Within B2GP-PLYP-D3(BJ)//ωB97X-D3(BJ), the fragmentation of CuI into copper and iodine atoms in the vapor phase (remark: not checked against measurements; includes a large, rough spin-orbit shift) is found to have a D_0 of 2.76 eV.

Within r2SCAN meta-GGA, an In atom (neighbours O at 2.04, 2.12, 2.13, 2.30, 2.36 and 2.38 Å; nearest metal Zn at 2.99 Å; 3.72 Å from the defect) at an O vacancy (charge +1; the missing O was bonded to 1 In and 3 Zn; nearest metals Zn at 1.9 Å, In at 1.9 Å, Zn at 2.3 Å, Zn at 2.5 Å and Zn at 3.5 Å) in amorphous In-Ga-Zn-O (In:Ga:Zn = 1:1:2) (remark: not checked against measurements; a learned potential made the glass; this method's Ga and In couplings were 30 to 70% too small in two measured radicals; the isotropic part lacks core polarization; this form is never the stable one in HSE06) is found to have an a_iso(¹¹⁵In) of 19.1 MHz, a ¹¹⁵In A-tensor principal value (smallest by absolute value) of 17.5 MHz, an intermediate-magnitude principal value of the ¹¹⁵In hyperfine tensor of 18.3 MHz and a ¹¹⁵In A-tensor principal value (largest by absolute value) of 21.6 MHz.

Within RPBE//rev-vdW-DF2, the elementary step CoCl2(ads) + H(ads) → CoCl(ads) + HCl(ads) on the Si-terminated (111) surface of CoSi2 (remark: the saddle is only one stage's, and another may be higher; DFT didn't follow the whole path) is found to have an activation energy relative to the separately adsorbed reactants of 0.91 eV.

Within DFT-LDA, Y-substituted wurtzite Zn0.67Mg0.33O (cation-site fraction 4.17%) with compensating cation vacancies (cation-site fraction 2.08%) (stress-free, one quasi-random Zn29Mg16Y2O48 cell, uniform polarization reversal through the layered hexagonal structure) is found to have a P_s along c (ΔP/2) of 74.5 μC/cm2.

splitting of Ir(CH3)(CO)3* into Ir(CO)3* + CH3* on the mixed aluminum/iridium-terminated IrAl(110) surface was studied in rev-vdW-DF2, where its Ir-C bond length in the transition state (breaking bond) equals 2.63 Å, its magnitude of the imaginary frequency at the transition state in the rigid-slab approximation equals 205 cm-1, its Q_ads^TS (Bader, net) equals -1.49 e and its ZPE correction to the forward barrier equals -0.10 eV.

The reaction Cl* + SiHCl3 → H* + SiCl4 on chlorine-passivated Si0.5Ge0.5(100)-(2×1) surface with a single Cl on every dimer atom (1.22 nm² cell, gas at 10 Pa) was studied in transition-state theory on HSE06-D3(BJ)//r2SCAN+rVV10 (remark: not checked against measurements; one random arrangement of the alloy), where its log10[k_des(product) (s⁻¹)] at 250 °C equals 12.4.

P_i in CoSi [P213, cubic] was studied in RPBE + defect scattering theory (remark: not checked against measurements; only the initial slope, as a whole at.% may add far less; may not be converged with the cell's size; a host atom left its site as it relaxed), where its residual resistivity increase per at.% of defects, dilute limit equals 1980 μΩ cm per at.%.

Within ωB97M-V//ωB97X-D3(BJ), gaseous SiH3(iPr) (name: isopropylsilane) is found to have a contribution of carbon 2p atomic orbitals to the molecular orbital that loses an electron on vertical ionization of 51 %, a contribution of hydrogen 1s atomic orbitals to the molecular orbital that loses an electron on vertical ionization of 26 %, a contribution of silicon 3p atomic orbitals to the molecular orbital that loses an electron on vertical ionization of 19 % and an RMS radius of the orbital vacated by vertical ionization of 1.8 Å.

Within scalar-relativistic MP2, the In + Au system (two neutral atoms in free space) (lowest electronic state found, classical scattering by the repulsive part of the potential, by centre-of-mass energy) (remark: not checked against measurements) is found to have a MTCS at 100 eV of 5.76 Å² and a MTCS at 300 eV of 3.79 Å².

The reaction O-H* + AlMe3 → O-AlMe2* + CH4 (AlMe3 = trimethylaluminium) at a full inhibitor layer of bis(dimethylamino)dimethylsilane (bound by SiMe2(NMe2)2 + H* → SiC4H12N* + C2H7N; 2.1 per nm²) on amorphous SiO2 surface with an OH density of 4.1 nm⁻² (1.45 nm² cell) was studied in r2SCAN+rVV10 (remark: one patch of a glass that a learned potential made; the slab has a lower form), where its QTAIM charge of the reacting O atom at the transition state equals -1.58 e, its QTAIM charge of the reacting H atom at the transition state equals 0.56 e, its QTAIM charge of the reacting Al atom at the transition state equals 2.42 e and its QTAIM charge of the reacting C atom at the transition state equals -0.70 e.

Within harmonic transition-state theory on rev-vdW-DF2, the elementary step CH3C(CH2)O* + * → CH2C(CH2)O* + H* on Ru(10-15) (remark: this method missed its lab check on barriers) is found to have a log10(k_1/s⁻¹), forward step, T = 200 °C of 8.9, a log10(k_1/s⁻¹), forward step, T = 300 °C of 9.4, a log10(k_1/s⁻¹), forward step, T = 400 °C of 9.9 and a log10 of the backward rate constant in site⁻¹ s⁻¹ at 300 °C and unit coverages of 6.5.

one W adatom on unsupported graphene with one missing C atom, under 6% biaxial tension was studied in RPBE on r2SCAN+rVV10 geometries (remark: the same calculation in r2SCAN+rVV10 missed its lab check), where its binding energy at the most stable site, relative to the free atom (positive = bound) equals 9.17 eV, its energy at the penetration transition state, referenced to the free atom equals -7.31 eV, its lowest-energy-site energy with respect to an adatom on the pristine monolayer equals -8.78 eV and its relative energy of the pass-through transition state (zero: adatom on pristine sheet) equals -6.92 eV.

the gas-phase dissociative ionization e⁻ + InF3(thf) → InF3 + THF⁺ + 2 e⁻ (thf: tetrahydrofuran) was studied in B2GP-PLYP-D3(BJ)//ωB97X-D3(BJ) (remark: not checked against measurements), where its thermodynamic threshold energy at 0 K equals 10.73 eV.

Within HSE06 on r2SCAN geometries, a Ga atom (neighbours O at 1.86, 1.87, 1.91 and 2.11 Å; nearest metal Ga at 2.65 Å; 4.86 Å from the defect) at an O vacancy holding one H (charge 0; as H on metal; the missing O was bonded to 2 Ga and 2 Zn; nearest metals Zn at 1.7 Å, Ga at 2.1 Å, Zn at 2.4 Å, Ga at 2.5 Å and Ga at 3.5 Å) in amorphous Ga-Zn oxide (Ga:Zn = 2:1) (remark: a learned potential made the glass; this form is never the stable one in HSE06) is found to have a s-projected atomic spin population (PAW sphere) of 0.044 electrons, a p component of the local spin magnetization in the PAW sphere of 0.032 electrons and a d-orbital spin population in the atom's PAW sphere of 0.016 electrons.

Within r2SCAN on HSE06 geometries, O_i in ferroelectric orthorhombic HfO2 (charge -1, spin 1/2, about C1 symmetry, nucleus: O with 1 O at 2.00 Å and 4 Hf at 2.07 to 2.88 Å, part of the defect and with the most spin) (remark: this charge is never the stable one; the electron may be partly the host's own) is found to have a ¹⁷O quadrupole coupling constant of -7.66 MHz and a spin density integrated over the atom's Voronoi cell of 0.522 electrons.

Within r2SCAN+rVV10, the band of the Al-O stretch of OH bonded to Al (mixed with the motion of the slab's own bonds; 7 modes per cell) on hydroxyl-covered α-Al2O3(0001) with terminal OH at 5.1/nm² and bridge-bonded OH at 5.1/nm² (1.4 nm² cell) is found to have an average length of the bonds undergoing the stretching vibration of 1.703 Å, a Cartesian IFC between the bonded atoms in the bond direction of 23.4 eV/Å² and a contribution of the assigned motion to the band of 74 %.

Within r2SCAN + Boltzmann transport, MoNi3 [Pmmn] (with the a axis shorter than b) (remark: this method missed its lab check) is found to have an a-axis phonon-limited resistivity at 295 K of 46.2 uOhm cm, a ρ_b(295 K), phonon-limited of 9.86 uOhm cm, a ρ_ph along the c axis at 295 K of 60.4 uOhm cm and a directionally averaged electron-phonon resistivity at 295 K of 21.5 uOhm cm.

The reaction Si-C + HF → Si-F + H-C of one molecule with one Si-C bond in SiCO glass without hydrogen (carbon content 9 at.%, represented by Si42C10O64) (at one 1.89 Å bond picked as typical, with the attacked Si bonded to 3 O and 1 C, and the leaving C to 4 Si at angles of 107°, 114° and 117° to the bond) was studied in r2SCAN on r2SCAN+rVV10 geometries (remark: the same calculation in r2SCAN+rVV10 missed its lab check on reaction energies; the glass is a bond-switching model), where its reaction energy ΔE referenced to the isolated molecule and the bare glass, negative if favorable equals 0.43 eV.

The ligand transfer O* + Htfac → O-H* + tfac* (tfac = trifluoroacetylacetonate), which hands tfac to a top Zn atom (originally bonded to 3 O) on bare (10-10) surface of wurtzite ZnO (1.34 nm² cell) was studied in rev-vdW-DF2//r2SCAN+rVV10 (remark: not checked against measurements; a higher saddle may lie on the way; a lower path may exist; the saddle covers only a later part of the step; the saddle may be that of another motion), where its activation barrier relative to the initial state equals 0.08 eV, its transition-state energy relative to the separated reactants equals -1.36 eV and its largest cumulative energy rise between any state and a later one on the reaction pathway equals 0.08 eV.

Within PBE0-D4//rev-vdW-DF2, the sublimation Zn2(C6H10NS2)4(s) → Zn2(C6H10NS2)4(g) (C6H10NS2 has SMILES S=C([S-])N1CCCCC1) (molecular crystal, space group P-1, 1 formula unit per primitive cell) (remark: the same calculation in rev-vdW-DF2 missed its lab check on differences between like compounds) is found to have an energy of sublimation in the static-lattice approximation of 243.1 kJ mol⁻¹, a ΔH_sub(298 K) estimated as ΔE_static − 2RT of 238.1 kJ mol⁻¹ and a D4 vdW part of the vibrationless sublimation energy of 248.3 kJ mol⁻¹.

the Si(SiH3)2(OH)-SiH3 + HO2⁻ reaction in water (Si–Si bond oxidation, silicon cluster model) (1 further explicit water, etchant at 1 mol/L, multistep oxidation) was studied in ωB97M-V/SMD//B3LYP-D4 (remark: this method missed its lab check; with so few waters the separated reactants lie too high, so the etchant seems too reactive), where its ΔE‡_elec(gas) contribution to ΔG‡ (25 °C) equals 18.4 kJ mol⁻¹, its implicit-solvent correction to the activation free energy at 25 °C equals 7.5 kJ mol⁻¹, its zero-point component ΔE_ZPE of the Gibbs activation energy at 25 °C equals -3.5 kJ mol⁻¹, its thermal enthalpy component of the free energy barrier at 25 °C equals -0.9 kJ mol⁻¹ and its −TΔ‡S (25 °C) equals 2.3 kJ mol⁻¹.

Within PBE0-D3(BJ)//ωB97X-D3(BJ), the dissociative attachment process e + MoH2Cl4 → H⁻ + MoHCl4 in the gas phase (remark: not checked against measurements; the neutral has a lower form) is found to have a thermodynamic threshold energy at 0 K of 0.82 eV.

Within B2GP-PLYP-D3(BJ)//ωB97X-D3(BJ), the gas-phase dissociative ionization e⁻ + WMe4 → WMe3⁺ + CH3 + 2 e⁻ (remark: not checked against measurements; a ground state's spin is unsure) is found to have a thermodynamic threshold energy at 0 K of 9.86 eV.

the reaction NbH(Cp)* → NbH* + (Cp)* on Si-terminated NbSi2(10-12) was studied in r2SCAN+rVV10//rev-vdW-DF2 (remark: this method puts whole depositions too far uphill; the surface itself rearranges), where its reaction energy with each species adsorbed separately equals 2.25 eV.